Simulation summary

optB86b-vdW run on Heusler MnCo2Sb finished: lowest zone-center optical phonon frequency (negative if imaginary) = 193.6 cm⁻¹
rev-vdW-DF2 run on Pt3SSe2Te3 (space group P3m1, trigonal) finished: ΔHf = -0.31 eV per atom
DFT (r2SCAN) run on ScZrRuAu (space group P4mm, tetragonal) finished: average DOS within approximately ±0.2 eV of the Fermi level = 0.699 states/eV per atom, unscreened plasma energy averaged over polarisation directions = 5.005 eV, in-plane Drude plasma frequency = 4.627 eV, bare c-axis plasma frequency ωp,c = 5.685 eV, bulk resistivity × MFP, directional mean = 10.90 10⁻¹⁶ Ω m², in-plane ρλ product = 12.68 10⁻¹⁶ Ω m²
DFT (LDA) run on Zn3PI3 (space group Pm, monoclinic), uniaxially strained by -1.2% along [100] finished: elastic strain energy = 0.876 meV/atom, uniaxial stress (+ tensile, − compressive) = -0.834 GPa